Calculated properties

| formula | space group | theory | result |
|---|---|---|---|
| BaPdBi$_{3}$ | No. 31 | r²SCAN+rVV10 | EFG V$_{zz}$ (Ba) 4.95 ×10²¹ V/m²; η of the EFG at Ba 0.83; abs(C$_{Q}$) for Ba 28.3 MHz; highest Ba NQR frequency 15.7 MHz; EFG V$_{zz}$ (Pd) -2.22 ×10²¹ V/m²; η of the EFG at Pd 0.13 |
| ZrV$_{2}$P | No. 63 | r2SCAN meta-GGA | abs(C$_{Q}$) for V 3.33 MHz; highest V NQR frequency 0.662 MHz; EFG V$_{zz}$ (P) 0.63 ×10²¹ V/m²; η of the EFG at P 0.54 |